Computed values

* rhombohedral In5Al2As5Sb2 (space group R3m): PET-OMat-S (machine-learned potential) E_form -0.22 eV/atom
* tetragonal PbTi2SnS6 (space group P4/mmm): r2SCAN meta-GGA (remark: doubtful: it includes the strain energy of another functional's geometry) E_form -0.84 eV/atom
* hexagonal WMoN2 (space group P6_3/mmc): GGA-PBE (remark: doubtful: it includes the strain energy of another functional's geometry) E_form -0.27 eV/atom
* hexagonal LiPd (space group P-6m2): GGA-PBEsol E_form -0.40 eV/atom
* trigonal NbMoCN (space group P3m1): GGA-PBEsol (remark: doubtful: it includes the strain energy of another functional's geometry) E_form -0.71 eV/atom
* cubic TiMoCo4 (space group F-43m): MACE-MPA-0 (machine-learned potential) E_form -0.11 eV/atom
* rhombohedral Sn3Si4Ge7 (space group R3m), R3m ordering, 14% unlike pairs: MACE-MPA-0 (machine-learned potential) E_form 0.07 eV/atom
* hexagonal RuNbSe4 (space group P-6m2): rev-vdW-DF2 E_form -0.51 eV/atom
* orthorhombic Pb3SnTi2O9 (space group Cmmm): SevenNet-0+D3(BJ) (machine-learned potential) E_form -2.09 eV/atom
* hexagonal TaWS4 (space group P-6m2): optB88-vdW E_form -1.16 eV/atom
* SrCdBiF (space group P4/nmm): SevenNet-l3i5 (machine-learned potential) (remark: doubtful: it relaxed to a cell whose proportions differ from the given one's by over 8%) E_form -1.71 eV/atom
* hexagonal Hf6FeTeS (space group P-6): DFT-LDA (remark: doubtful: it includes the strain energy of another functional's geometry) E_form -0.66 eV/atom